DFT results

compound; space group; case; method; remark; hole conductivity effective mass (directional harmonic mean) [m_0]
GePb2O6; C222, no. 21; -; r2SCAN; doubtful; 5.832
TiSiO4; P2/c; at 4 GPa; MS2; doubtful; 1.656
Ba3HfSn2O9; P4/mmm; -; PBEsol; -; 1.794
YAl4BN6; P3m1, no. 156; -; LDA; doubtful; 1.043
GaTe (gallium telluride); -; atomically thin sheet, in-plane strain: +1%, biaxial; PBE; -; 0.326
ordered In0.5Al0.5As0.5P0.5; Pmm2, no. 25; -; PBE; -; 0.166
ordered NaGa0.5Al0.5O2; C2/m, no. 12; -; rSCAN; doubtful; 1.515
YInN2; P-3m1; at 4 GPa; PBEsol; -; 0.427